Simulation summary

## 1T-SnS2, 2D sheet, 1 layer
HSE06@PBE results
computed smallest direct gap: 2.668 eV
measured: bulk SnS2 (CdI2 type, P-3m1): smallest direct gap 2.88 eV (single crystal, forbidden direct transitions, optical absorption)

## rhombohedral I6 Pb1 Sn1 in R3, 2D sheet, 1 layer
rev-vdW-DF2 results
computed smallest direct gap: 0.853 eV